Calculated properties

| Formula | Space group | Method | Result |
|---|---|---|---|
| Li2CaOsO6 | P21/c | r²SCAN + SOC | valence-band spin-splitting energy 0.00 meV; spin-splitting coefficient α<sub>VB</sub> 0.00 eV Å; CB spin splitting 0.00 meV; SOC-induced spin-splitting parameter α (conduction band) 0.00 eV Å |
| HgCdTe2 | Pnma | r²SCAN + SOC | valence-band spin-splitting energy 0.00 meV; spin-splitting coefficient α<sub>VB</sub> 0.00 eV Å; CB spin splitting 0.00 meV; SOC-induced spin-splitting parameter α (conduction band) 0.00 eV Å |
| NaPb2ICl4 | C2/m | r²SCAN + SOC | valence-band spin-splitting energy 0.00 meV; spin-splitting coefficient α<sub>VB</sub> 0.00 eV Å; CB spin splitting 0.00 meV; SOC-induced spin-splitting parameter α (conduction band) 0.00 eV Å |
| cesium lithium hafnium selenide Cs<sub>2</sub>Li<sub>2</sub>HfSe<sub>4</sub> | C222 | r²SCAN + SOC | valence-band spin-splitting energy 0.00 meV; spin-splitting coefficient α<sub>VB</sub> 0.06 eV Å; CB spin splitting 4 meV; SOC-induced spin-splitting parameter α (conduction band) 0.10 eV Å |
| SrHfS<sub>3</sub> (strontium hafnium sulfide) | Pmc2<sub>1</sub> | r²SCAN + SOC | valence-band spin-splitting energy 7 meV; spin-splitting coefficient α<sub>VB</sub> 0.34 eV Å; CB spin splitting 0.00 meV; SOC-induced spin-splitting parameter α (conduction band) 0.16 eV Å |
| Na<sub>2</sub>H<sub>2</sub>P<sub>2</sub>O<sub>6</sub>·6H<sub>2</sub>O | C2/c | r²SCAN + SOC | valence-band spin-splitting energy 0.00 meV; spin-splitting coefficient α<sub>VB</sub> 0.00 eV Å; CB spin splitting 0.00 meV; SOC-induced spin-splitting parameter α (conduction band) 0.00 eV Å |
| AlSbO<sub>3</sub> | P2<sub>1</sub>2<sub>1</sub>2<sub>1</sub> | r²SCAN + SOC | valence-band spin-splitting energy 13 meV; CB spin splitting 9 meV |
| thallium indium chloride TlInCl<sub>2</sub> | Amm2 | r²SCAN + SOC | valence-band spin-splitting energy 15 meV; CB spin splitting 350 meV |
| C<sub>4</sub>H<sub>6</sub>N<sub>4</sub>O | P2<sub>1</sub>/c | r²SCAN + SOC | valence-band spin-splitting energy 0.00 meV; spin-splitting coefficient α<sub>VB</sub> 0.00 eV Å; CB spin splitting 0.00 meV; SOC-induced spin-splitting parameter α (conduction band) 0.00 eV Å |
| C<sub>15</sub>H<sub>14</sub>O<sub>5</sub> | P2<sub>1</sub> | r²SCAN + SOC | valence-band spin-splitting energy 0.00 meV; CB spin splitting 0.00 meV |
| yttrium tantalum oxide YTa<sub>3</sub>O<sub>9</sub> | Pnma | r²SCAN + SOC | valence-band spin-splitting energy 0.00 meV; spin-splitting coefficient α<sub>VB</sub> 0.00 eV Å; CB spin splitting 0.00 meV; SOC-induced spin-splitting parameter α (conduction band) 0.00 eV Å |
| Na6GaP3 | P-1 | r²SCAN + SOC | valence-band spin-splitting energy 0.00 meV; spin-splitting coefficient α<sub>VB</sub> 0.00 eV Å; CB spin splitting 0.00 meV; SOC-induced spin-splitting parameter α (conduction band) 0.00 eV Å |
| C<sub>9</sub>H<sub>10</sub>AgNO<sub>2</sub> | P2<sub>1</sub> | r²SCAN + SOC | valence-band spin-splitting energy 0.00 meV; CB spin splitting 11 meV |
| MoW<sub>2</sub>Se<sub>2</sub>S<sub>4</sub> | P3m1 | r²SCAN + SOC | valence-band spin-splitting energy 0.00 meV; CB spin splitting 4 meV |
| potassium calcium bismuth bromide KCaBiBr<sub>6</sub> | P-31c | r²SCAN + SOC | valence-band spin-splitting energy 0.00 meV; spin-splitting coefficient α<sub>VB</sub> 0.00 eV Å; CB spin splitting 0.00 meV; SOC-induced spin-splitting parameter α (conduction band) 0.00 eV Å |
| Al<sub>2</sub>MgTeO<sub>6</sub> | C2/c | r²SCAN + SOC | valence-band spin-splitting energy 0.00 meV; spin-splitting coefficient α<sub>VB</sub> 0.00 eV Å; CB spin splitting 0.00 meV; SOC-induced spin-splitting parameter α (conduction band) 0.00 eV Å |
| BaSrZnTe3 | Pnma | r²SCAN + SOC | valence-band spin-splitting energy 0.00 meV; spin-splitting coefficient α<sub>VB</sub> 0.00 eV Å; CB spin splitting 0.00 meV; SOC-induced spin-splitting parameter α (conduction band) 0.00 eV Å |
| cesium lead chloride Cs<sub>3</sub>Pb<sub>2</sub>Cl<sub>7</sub> | I4/mmm | r²SCAN + SOC | valence-band spin-splitting energy 0.00 meV; spin-splitting coefficient α<sub>VB</sub> 0.00 eV Å; CB spin splitting 0.00 meV; SOC-induced spin-splitting parameter α (conduction band) 0.00 eV Å |
| C<sub>18</sub>H<sub>16</sub>O<sub>4</sub> | P-1 | r²SCAN + SOC | valence-band spin-splitting energy 0.00 meV; spin-splitting coefficient α<sub>VB</sub> 0.00 eV Å; CB spin splitting 0.00 meV; SOC-induced spin-splitting parameter α (conduction band) 0.00 eV Å |
| K2LiLuCl6 | Fm-3m | r²SCAN + SOC | valence-band spin-splitting energy 0.00 meV; spin-splitting coefficient α<sub>VB</sub> 0.00 eV Å; CB spin splitting 0.00 meV; SOC-induced spin-splitting parameter α (conduction band) 0.00 eV Å |
| Hf<sub>2</sub>As<sub>2</sub>O<sub>12</sub>S | Cc | r²SCAN + SOC | valence-band spin-splitting energy 0.00 meV; CB spin splitting 0.00 meV |
| sodium calcium iodide Na<sub>2</sub>Ca<sub>3</sub>I<sub>8</sub> | C2/m | r²SCAN + SOC | valence-band spin-splitting energy 0.00 meV; spin-splitting coefficient α<sub>VB</sub> 0.00 eV Å; CB spin splitting 0.00 meV; SOC-induced spin-splitting parameter α (conduction band) 0.00 eV Å |
| InHf<sub>2</sub>P<sub>3</sub>O<sub>12</sub> | R-3c | r²SCAN + SOC | valence-band spin-splitting energy 0.00 meV; spin-splitting coefficient α<sub>VB</sub> 0.00 eV Å; CB spin splitting 0.00 meV; SOC-induced spin-splitting parameter α (conduction band) 0.00 eV Å |
| Li<sub>4</sub>Ge<sub>5</sub>O<sub>12</sub> | P-1 | r²SCAN + SOC | valence-band spin-splitting energy 0.00 meV; spin-splitting coefficient α<sub>VB</sub> 0.00 eV Å; CB spin splitting 0.00 meV; SOC-induced spin-splitting parameter α (conduction band) 0.00 eV Å |